Computed values

Q: What does DFT-PBEsol give for Y4Fe4InGa [C2/m]?
A: The DOS within ~0.4 eV of EF is 0.966 states/eV per atom, the VRH shear modulus G is 40.80 GPa, the VRH Young's modulus is 106.3 GPa, the highest Γ-point phonon frequency of the simulation cell is 347.6 cm^-1, the formation energy referenced to the Cmmm phases of Y₂Fe₂In and Y₂Fe₂Ga is 7.853 meV/atom and the Poisson's ratio νH in the Hill approximation is 0.303.

Task: estimate the DFT (r2SCAN) result for Sc₃RhNi₂Si₂Ge [Pm].
Answer: DOS within ~0.4 eV of EF 0.478 states/eV per atom and formation energy referenced to the Amm2 phases of Sc₃RhNi₂Ge₃ and Sc₃RhNi₂Si₃ -11.92 meV/atom